Computed values

HgZn2S3 (Imm2)
functional: r2SCAN+rVV10
shear modulus μ: 27 GPa
Young modulus: 71 GPa

Mn2O4Zn (I41/amd)
functional: r2SCAN+U
shear modulus μ: 64 GPa
Young modulus: 169 GPa

Ag2GeHgS2Se2 (C2)
functional: r2SCAN+rVV10
shear modulus μ: 13 GPa
Young modulus: 35 GPa

AlFe2Th (Pmma)
functional: r²SCAN
shear modulus μ: 36 GPa
Young modulus: 94 GPa

In17Mo3O36W (P1)
functional: r²SCAN
shear modulus μ: 58 GPa
Young modulus: 156 GPa

Ni2O8PbV2 (I41cd)
functional: r2SCAN+U
shear modulus μ: 53 GPa
Young modulus: 134 GPa

Sr2Cr3As2O2 (I4/mmm)
functional: r²SCAN
shear modulus μ: 55 GPa
Young modulus: 133 GPa

HfO3Sn (R-3)
functional: r2SCAN+rVV10
shear modulus μ: 25 GPa
Young modulus: 63 GPa

Au3Mg2 (I4/mmm)
functional: r²SCAN
shear modulus μ: 30 GPa
Young modulus: 82 GPa

AlN2Sc3 (P63/mmc)
functional: r²SCAN
shear modulus μ: 100 GPa
Young modulus: 241 GPa

Al4Gd4O11 (Pm)
functional: r²SCAN
shear modulus μ: 113 GPa
Young modulus: 280 GPa

In31S16Sn16Ta (P1)
functional: r2SCAN+rVV10
shear modulus μ: 16 GPa
Young modulus: 43 GPa

Ti2Ta3B6 (Cmmm)
functional: r²SCAN
shear modulus μ: 233 GPa
Young modulus: 545 GPa

α-Cu3O8V2
functional: r2SCAN+U+rVV10
shear modulus μ: 35 GPa
Young modulus: 92 GPa

In4Se8Sn (I-4)
functional: r2SCAN+rVV10
shear modulus μ: 15 GPa
Young modulus: 39 GPa

In2S5Te (P1)
functional: r2SCAN+rVV10
shear modulus μ: 10 GPa
Young modulus: 27 GPa